First-principles data

With DFT-r2SCAN, we obtain for cubic AlBr₆Cs₂Li in Fm3̄m a volume of 30.6 Å^3/atom.